{"compound": "BaCa2Sb2", "space_group": "P-3m1, no. 164", "system": "(11-20) face, thickness t = 10.2 Å", "method": "PBEsol", "remark": "doubtful: it includes the strain energy of another functional's geometry", "surface formation energy [J/m²]": 0.7}
{"compound": "Sr2PdO3", "space_group": "Immm, no. 71", "system": "(001) face, thickness t = 6.4 Å", "method": "r2SCAN", "surface formation energy [J/m²]": 0.7}
{"compound": "ordered W0.5Mo0.5N", "space_group": "Imm2, no. 44", "system": "(100) face, thickness t = 5.7 Å", "method": "PET-MAD-S 1.6 (machine-learned potential)", "surface formation energy [J/m²]": 2.0}
{"compound": "Sr2Pt2Cd", "space_group": "Immm, no. 71", "system": "(100) face, thickness t = 9.1 Å", "method": "r2SCAN", "remark": "doubtful: it includes the strain energy of another functional's geometry", "surface formation energy [J/m²]": 0.8}